Task: estimate the DFT (r2SCAN) result for H in an interstitial site of the Σ3 (111)[1-10] symmetrical tilt boundary in CsCl-structured IrAl (energetically preferred interstitial position, 0.62 nm² of boundary area per solute atom) (remark: not checked against measurements).
Answer: E_seg relative to a bulk IrAl interstitial site (negative = bound) -1.62 eV

Task: estimate the DFT (r2SCAN) result for interstitial O at the IrAl(110)/Ta-terminated WC-type TaN(0001) interface (one solute per 1.14 nm² of interface, lattice-matched at 9:16 surface cells with a 5.9° twist, mismatch strain of -0.4% and -4.2% taken up by TaN) (remark: not checked against measurements; an idealized interface, with no sites tried inside the TaN).
Answer: E_seg,min (bulk interstitial reference in IrAl, negative = bound) -3.63 eV